Compound  Case  Functional  Remark  Result
vacant O site near the interface of orthorhombic-phase Hf0.5Zr0.5O2(100) on amorphous SiO2  1.8 Å into the amorphous SiO2 from interface 1, total charge 0, reaction: Si-Si + a free H atom → Si• + H-Si, or a bridge of H  RPBE  one path at one site in one model; an end point may not be fully relaxed; may include a change elsewhere in the stack; not checked against measurements  energy of the initial state relative to the neutral site alone and a free H atom 0.20 eV
regular network Si-O bond near the interface of a-SiO2 with an a-HfO2 overlayer  1.3 Å into the amorphous SiO2 from interface 1, total charge 0, reaction: Si-O + a free H atom → Si• + H-O  HISS  one path at one site in one model; the bonds that change differ from those named; an end point may not be fully relaxed; not checked against measurements  energy of the initial state relative to the neutral site alone and a free H atom 0.13 eV
an O vacancy near the interface of amorphous SiO2 on amorphous InGaZnO4 (model 2)  1.8 Å into the amorphous SiO2 from interface 1, total charge 0, reaction: Si-Si + a free H atom → Si• + H-Si, or a bridge of H  r2SCAN+rVV10  one path at one site in one model; may include a change elsewhere in the stack; not checked against measurements  energy of the initial state relative to the neutral site alone and a free H atom -0.05 eV; energy of the transition state relative to the neutral site alone and a free H atom 0.01 eV; energy of the final state relative to the neutral site alone and a free H atom -2.61 eV